First-principles data

A surface C atom (bonded to 3 H, and to N of the adsorbate; 1.6 Å below the adsorbate-free surface's top heavy atom) beside reacted NF3 (split into CH3F2N (with CH3 from the slab, with no bond to the surface) and F (on Si)) on α-cristobalite SiO₂(101) with OSiMe3 and OH coverages of 2.4 and 2.4 nm⁻² (0.61 nm⁻² coverage) was studied in r2SCAN ΔSCF on r2SCAN+rVV10 geometries (remark: its lab check passed, but had no case like this; one of several forms of this termination; other products may be lower), where its core-level C 1s binding energy (from the vacuum level of the adsorbate-free surface, calibrated to one measured line) equals 290.65 eV.